DFT results

* a Si vacancy near the interface of Si4O5N2 on Si(001), 1.0 Å into the Si from interface 1, at a site bonded to 1 O + 3 Si: HSE06 (remark: one site in one model; one charge is only metastable; a nearby site is lower; a lower state of another sort isn't counted; this method missed its lab check; includes rebonding) vertical level above valence band of Si (charge -1 to 0) 0.61 eV, relaxation energy after the vertical transition (charge -1 to 0) 0.74 eV, mass-weighted displacement ΔQ between the charge states (0/-1) 4.0 amu^½ Å
* O interstitial close to the Si(001)/Si2N2O interface, 1.8 Å into the Si from interface 2, bonded to 2 Si at charge 0, bonded to 2 Si at charge -2: HSE06 (remark: one site in one model; a metastable level; this method missed its lab check) vertical level above valence band of Si (charge -1 to -2) 0.95 eV, relaxation energy after the vertical transition (charge -1 to -2) 0.29 eV, mass-weighted displacement ΔQ between the charge states (-1/-2) 1.7 amu^½ Å
* interstitial H near the interface of HfO2 on Si(001), 7.9 Å into the Si from interface 2, the lower (001) face of Si against HfO2, bonded to 2 Si at charge +1, bonded to 1 Si at charge -1: HSE06 (remark: one site in one model; a metastable level; its depth differs with its charge; this method missed its lab check; includes rebonding) vertical level above valence band of Si (charge -1 to 0) 0.33 eV, mass-weighted displacement ΔQ between the charge states (0/-1) 5.6 amu^½ Å
* interstitial B near the interface of SiO2 on Si(001) (model 2), 0.6 Å into the Si from interface 1, bonded to 2 O + 1 Si at charge +1, bonded to 2 O + 1 Si at charge -1: HSE06 (remark: one site in one model; one charge is only metastable; includes a wider rearrangement of the stack; not converged with the cell's size; this method missed its lab check) vertical level above valence band of Si (charge -1 to 0) 0.77 eV, relaxation energy after the vertical transition (charge -1 to 0) 0.38 eV, mass-weighted displacement ΔQ between the charge states (0/-1) 3.7 amu^½ Å